Calculated properties

PBE predicts that TiTaCV (#160) has a DOS within ~0.2 eV of E<sub>F</sub> of 1.011 states/eV per atom and a mean Fermi speed of 2.652 10⁵ m/s.